First-principles data

Calculations on a (001)-oriented surface of HgP2 (space group P4_32_12) (9.8 Å film) with HSE06 yield an electron affinity χ of 3.22 eV.
Calculations on Se_F in a sheet of uranyl fluoride (1 in 14) with BEEF-vdW (remark: doubtful: the result may have an error that comes from the set-up or the analysis) yield an electron affinity χ of 7.83 eV.
Calculations on a (001) film of ScAlN2 (about 8 Å thick ({100} on the underlying cubic axes), with In for the outermost Sc) with HLE17 yield an electron affinity χ of 2.97 eV.
With BEEF-vdW, we obtain for a (11-20)-oriented surface of barium metatantalate (space group P-31m) (8.0 Å film) an electron affinity χ of 3.53 eV.